At the DFT-HSE06 level, orthorhombic O8Sr2Tc3 [Cmmm, No. 65] shows a computed band gap of 2.0 eV.
At the r2SCAN+rVV10 level, monoclinic O6RuSi [C2, No. 5] shows a volume of 15 Å³ per atom.
At the r2SCAN+U level, triclinic As2Cu2MnO8Zn [P-1, No. 2] shows a volume of 12 Å³ per atom.
At the r2SCAN+rVV10 level, monoclinic As3InPd3 [Cm, No. 8] shows a density of 8.61 g/cm³, an energy above competing phases of 126 meV/atom, a cohesive energy of 3.91 eV/atom and a states at Fermi level of 0.45 per eV per atom.
According to DFT-r2SCAN, cubic H6K2MnNa [Fm-3m, No. 225] (remark: the magnetic order is undecided) has a magnetic moment of 0.2 μB per atom.
At the DFT-r2SCAN level, rhombohedral NbNi [R-3m, No. 166] (no spin) shows a volume of 14 Å³ per atom.
According to r2SCAN+rVV10, orthorhombic F5KTe [Pbcm, No. 57] has a formation energy of -2.6 eV per atom.
According to DFT-r2SCAN, ZrNiAg2 [Cmcm] has a formation energy of -0.2 eV per atom.
According to DFT-r2SCAN, trigonal ordered Hf0.5Zr1.5Re3Zn [P3m1, No. 156] (remark: the magnetic order is undecided) has a largest atomic moment of 0.15 μB, a magnetisation of 0.02 T and a size of the spin polarisation at Fermi level of 4 %.
At the r2SCAN+U level, orthorhombic Cu3O5W [Pmma, No. 51] shows a formation energy of -1.3 eV per atom.
At the DFT-r2SCAN level, BaW2O7 [C2/c] shows a computed least direct gap of 3.33 eV.
According to r2SCAN+rVV10, monoclinic Ag3Bi3GaSc [Cm, No. 8] has a density of 9.16 g/cm³, an energy above competing phases of 60 meV/atom, a cohesive energy of 3.22 eV/atom and a states at Fermi level of 0.27 per eV per atom.
At the DFT-r2SCAN level, a (20-21)-oriented surface of hexagonal AsCr [P63/mmc, No. 194] shows a work function of 4.8 eV.
At the DFT-r2SCAN level, cubic IrScTe [F-43m, No. 216] shows a volume of 21 Å³ per atom.
At the G0W0 from HSE06 level, monoclinic CuHgO2 [P21/c, No. 14] (start: HSE06) shows a band gap by G0W0 from HSE06 of 2.91 eV, a least direct gap within one spin by G0W0 from HSE06 of 3.02 eV, a splitting of the conduction edge between the spins by G0W0 from HSE06 of 0.00 eV and a splitting of the valence edge between the spins by G0W0 from HSE06 of 0.00 eV.
At the DFT-r2SCAN level, tetragonal Co2IrMn [P4mm, No. 99] shows a formation energy of -0.2 eV per atom.